DFT results

KLi2SbSe4(100) surface (space group I-42m), 3.5 Å thin film by HSE => EA 3.50 eV
SrZn2F6(010) surface (space group C2/m), 8.0 Å thin film by r²SCAN => EA 2.46 eV
InGaSb2(110) surface (space group Pmc2_1), 11.6 Å thin film by r²SCAN => EA 3.92 eV
ZrSn4S10 (space group C2/m), sheet, 1 layer by r²SCAN+D3(BJ) => EA 5.67 eV